DFT (r2SCAN) predicts that Pt3Si5Zn [C2/c, no. 15] has a DOS at the Fermi level of 0.23 per eV per atom. DFT (r2SCAN) gives Li3PaPu3S8 [R-3m, no. 166] a cell volume per atom of 23 Å^3/atom. r²SCAN+U gives Y2NiTiO6 [P21/c] an energy separation to the next valence band of the same spin of 0.00 eV. DFT (r2SCAN) gives Pd2Pt3Al3 [Immm] an imaginary part of the interband dielectric function at 0.5 eV of 54, an imaginary part of the interband dielectric function at 0.75 eV of 41, an imaginary part of the interband dielectric function at 1 eV of 32, an imaginary part of the interband dielectric function at 1.25 eV of 30, an imaginary part of the interband dielectric function at 1.5 eV of 23 and an imaginary part of the interband dielectric function at 2 eV of 17.